Simulation summary

orthorhombic intermetallic Pt5Sn [Cmmm], neutral tin vacancy, 36-atom cell, Sn-rich | HSE06 hybrid DFT (remark: doubtful: it includes the strain energy of another functional's geometry) | E_form: 2.90 eV
tetragonal intermetallic RuNi6Zn [P4/mmm] | MS-B86bl | DOS within ~0.4 eV of E_F: 1.318 states/eV per atom
monoclinic intermetallic Pd2Au3Cu [C2/m], neutral gold on the palladium site (site 3 of 3), 36-atom cell, from the pure elements | SevenNet-0 (machine-learned potential) | E_form: 0.14 eV
tetragonal intermetallic Ti4Cu3PtAl8 [I4/mmm] | MACE-MPA-0 (machine-learned potential) (remark: doubtful: it relaxed to a cell whose proportions differ from the given one's by over 8%) | polycrystalline transverse sound velocity: 3.414 km s⁻¹ | Debye temperature from elastic constants: 462.6 K
WPt3 [Pmmn], (100) surface, 9.1 Å film | DFT (PBEsol) | specific surface energy: 2.24 J/m^2
(110)-oriented orthorhombic intermetallic La2Ni3 surface [Cmce], 8.8 Å film | vdW-DF (remark: doubtful: it includes the strain energy of another functional's geometry) | specific surface energy: 1.24 J/m^2
triclinic ScAl5As5Se [P1] | MACE-MPA-0 (machine-learned potential) | bulk modulus: 79 GPa
(10-10)-oriented hexagonal intermetallic Sc3Pt2Ag3 surface [P-62m], 18.8 Å film | HSE06 hybrid DFT | E_vac − E_F: 3.63 eV